α-cristobalite SiO₂(101) with a single-silanol density of 4.9 nm⁻², reaction O-H* + Si(OEt)4 + H2O → O-Si(OEt)3* + EtOH + H2O (first ligand exchange), 1.63 nm² cell / HSE06-D3(BJ)//r²SCAN+rVV10 with a ωB97M-V cluster correction (remark: not checked against measurements) / co-adsorption energy of both molecules before reaction, negative if bound -2.06 eV / reaction energy after byproduct desorption, relative to the separated reactants -0.92 eV / relative energy of the adsorbed product state before desorption (separated reactants = 0) -2.00 eV / desorption energy of both products into the gas phase 1.08 eV